Simulation summary

Crystal, Space group, Case, Theory, Remark, Energy of substitution [eV]
tetragonal Co₅Fe₃, "P4mm, no. 99", "Mn_Fe center (site 1 of 3), 1 in 12", PBEsol, -, 0.16
tetragonal NbYO₄, "I4₁/a, no. 88", "In_Y center, 1 in 8", LDA, doubtful: it includes the strain energy of another functional's geometry, 6.20
Mg2CdHgSe4, I-42m, "Bi substituting for Hg, 1 in 4", r2SCAN+rVV10, -, 1.60
monoclinic Sn₃HfS₂Se₆, "P2/m, no. 10", "P_S center, 1 in 4", MACE-MPA-0+D3(BJ) (machine-learned potential), -, 1.77
trigonal Pt₂Sn₃S₈Se₂, "P3m1, no. 156", "As_S center (site 5 of 8), 1 in 24", r2SCAN+D3(BJ), -, 0.90
tetragonal Al₄CoFe₂, "I4/mmm, no. 139", "In_Al center, 1 in 16", HSE06, -, 1.69
Hf2AsP, R-3m, "Ta substituting for Hf, 1 in 32", r2SCAN, -, 1.60
orthorhombic PtTa₈, "Fmmm, no. 69", "W_Ta center (next to 8 Ta), 1 in 32", SG4, doubtful: it includes the strain energy of another functional's geometry, -0.15
M'-TaYO₄, -, "Sr_Y center, 1 in 4", optB88-vdW, doubtful: it includes the strain energy of another functional's geometry, 4.43
trigonal SnAl₂CdO₆, "P-3m1, no. 164", "In_Cd center, 1 in 4", LDA, doubtful: it includes the strain energy of another functional's geometry, -3.01
tetragonal La₂AsSe, "P4/mmm, no. 123", "P_Se center, 1 in 8", PBEsol, -, 0.85
rhombohedral FeLa₂LiO₆, "R-3, no. 148", "In_Li center, 1 in 4", PBEsol, not the ground state, 1.07
rhombohedral Na₂KSbCl₆, "R3, no. 146", "Sr_Na center (site 1 of 2), 1 in 8", PBEsol, -, -0.60
Ba4GeTeI2, P2/m, "Sb substituting for Ge, 1 in 4", MACE-MPA-0 (machine-learned potential), -, -1.36
orthorhombic In₃AsSSe₂, "Pmn2₁, no. 31", "Ge_As center, 1 in 4", r2SCAN, -, 1.39
tetragonal Ru₄YP₂, "P4₂/mnm, no. 136", "Cu_Ru center, 1 in 16", vdW-DF2, doubtful: it includes the strain energy of another functional's geometry, 0.39